Crystal; Space group; Functional; Result
FeGe2; C2/m, No. 12; DFT (r2SCAN); Fe–Ge nearest-neighbor distance 2.41 Å
NpPbTl2S4; P2/m, No. 10; r2SCAN+rVV10; "⟨V_Bader⟩(Tl) 30.4 Å3; ⟨V_Bader⟩(Pb) 24.1 Å3; ⟨V_Bader⟩(Np) 19.6 Å3; ⟨V_Bader⟩(S) 28.2 Å3"
ReDy2B6; Pbam, No. 55; DFT (r2SCAN); atomic volume 11 A^3/atom
h-BN; P63/mmc, No. 194; r2SCAN+rVV10; "me* in the ab plane 0.46 m0; electron effective mass along c 2.7 m0"
rokühnite (FeCl2·2H2O); -; r2SCAN+U+rVV10; "occupation n_3d per Fe atom 6.2; occupied Fe 3d band centre relative to the VBM -3.33 eV; occupation n_2p per O atom 5.1; occupied O 2p band centre relative to the VBM -5.69 eV; occupation n_1s per H atom 0.4; occupied H 1s band centre relative to the VBM -8.46 eV"
Sn2ScCsF8; P-1, No. 2; DFT (r2SCAN); "occupation n_5p per Sn atom 0.9; occupied Sn 5p band centre relative to the VBM -3.48 eV; occupation n_2p per F atom 5.6; occupied F 2p band centre relative to the VBM -3.98 eV"
HfZr3Ni2; P4mm; DFT (r2SCAN); density of states at the Fermi level 0.72 per eV per atom
Pb5O8S; P21/c, No. 14; DFT (r2SCAN); "occupation n_2p per O atom 4.9; occupied O 2p band centre relative to the VBM -2.79 eV"